First-principles data

NbZrO4 in C2/m | r2SCAN (remark: has imaginary modes) | frequency of the most unstable phonon mode -112 cm⁻¹ | frequency of the highest phonon mode 919 cm⁻¹ | highest long-wavelength LO phonon frequency ω_LO 919 cm⁻¹
WMo2Te2Se2S2 in P3m1 | r2SCAN+rVV10 (remark: has imaginary modes) | frequency of the most unstable phonon mode -9 cm⁻¹
AgKBr3 in R-3c | r2SCAN+rVV10 (remark: has imaginary modes) | frequency of the most unstable phonon mode -50 cm⁻¹
AuLaBaTe3 in Cmcm | r2SCAN+rVV10 (remark: has imaginary modes) | frequency of the most unstable phonon mode -7 cm⁻¹ | frequency of the highest phonon mode 164 cm⁻¹ | highest long-wavelength LO phonon frequency ω_LO 164 cm⁻¹
Mg(ClO4)2·2H2O in C2/m | r2SCAN+rVV10 (remark: has imaginary modes) | frequency of the most unstable phonon mode -61 cm⁻¹ | frequency of the highest phonon mode 3812 cm⁻¹ | highest long-wavelength LO phonon frequency ω_LO 3811 cm⁻¹
Ba2VO4 in I4/mmm | r2SCAN+U (remark: has imaginary modes) | frequency of the most unstable phonon mode -49 cm⁻¹ | frequency of the highest phonon mode 690 cm⁻¹ | highest long-wavelength LO phonon frequency ω_LO 649 cm⁻¹
Ga2CoF9 in C2/m | r2SCAN+U (remark: has imaginary modes) | frequency of the most unstable phonon mode -77 cm⁻¹ | frequency of the highest phonon mode 704 cm⁻¹ | highest long-wavelength LO phonon frequency ω_LO 704 cm⁻¹
AgCs3F7 in P4/mbm | r2SCAN (remark: has imaginary modes) | frequency of the most unstable phonon mode -117 cm⁻¹
CoGe2F6 in C2/c | r2SCAN+U (remark: has imaginary modes) | frequency of the most unstable phonon mode -78 cm⁻¹ | frequency of the highest phonon mode 569 cm⁻¹ | highest long-wavelength LO phonon frequency ω_LO 569 cm⁻¹
GaIn5S6 in P21/m | r2SCAN (remark: has imaginary modes) | frequency of the most unstable phonon mode -18 cm⁻¹ | frequency of the highest phonon mode 345 cm⁻¹
Bi3NbO7 in C2221 | r2SCAN (remark: has imaginary modes) | frequency of the most unstable phonon mode -154 cm⁻¹ | frequency of the highest phonon mode 829 cm⁻¹ | highest long-wavelength LO phonon frequency ω_LO 829 cm⁻¹
MoO3 in Pnma | r2SCAN (remark: has imaginary modes) | frequency of the most unstable phonon mode -30 cm⁻¹ | frequency of the highest phonon mode 1034 cm⁻¹
Sr5P3F in P63/mcm | r2SCAN+rVV10 (remark: has imaginary modes) | frequency of the most unstable phonon mode -20 cm⁻¹ | frequency of the highest phonon mode 311 cm⁻¹ | highest long-wavelength LO phonon frequency ω_LO 311 cm⁻¹
RbSn2Br5 in I4/mcm | r2SCAN+rVV10 (remark: has imaginary modes) | frequency of the most unstable phonon mode -18 cm⁻¹ | frequency of the highest phonon mode 188 cm⁻¹ | highest long-wavelength LO phonon frequency ω_LO 188 cm⁻¹
ThNaRbBr6 in P-31c | r2SCAN+rVV10 (remark: has imaginary modes) | frequency of the most unstable phonon mode -9 cm⁻¹ | frequency of the highest phonon mode 214 cm⁻¹ | highest long-wavelength LO phonon frequency ω_LO 214 cm⁻¹
silver sulfide bromide in Cmcm | r2SCAN (remark: has imaginary modes) | frequency of the most unstable phonon mode -47 cm⁻¹ | frequency of the highest phonon mode 303 cm⁻¹ | highest long-wavelength LO phonon frequency ω_LO 303 cm⁻¹